Calculated properties

## Ba-Pd-In-Sn compound BaPd$_{2}$InSn (P4/nmm), (102) surface
r2SCAN results
surface energy: 0.81 J/m2

## lithium nickel germanide (Li$_{2}$NiGe$_{2}$) (Pbam), spin-unpolarized
r2SCAN results
density: 4.72 g/cm³
cohesive energy: 3.38 eV/atom
states at Fermi level: 0.438 per eV per atom

## Mn$_{2}$VSbO$_{6}$ (Pnma)
r²SCAN+U results
net moment: 0.00 μB/atom

## NiO(OH) (Cm)
r²SCAN+U+rVV10 results
net moment: 0.25 μB/atom

## α-Li$_{2}$O (111) surface
r²SCAN+rVV10 results
surface energy: 0.76 J/m2

## barium manganese fluoride (BaMn$_{2}$F$_{6}$) (P$\bar{3}$1m), (10$\bar{1}$1) surface
r²SCAN+U results
ionization energy: 5.48 eV

## YAsS$_{4}$ (P$\bar{1}$)
r²SCAN+rVV10 results
net moment: 0.00 μB/atom

## Cs3InO3 (P21/c), (100) surface
r2SCAN results
ionization energy: 2.62 eV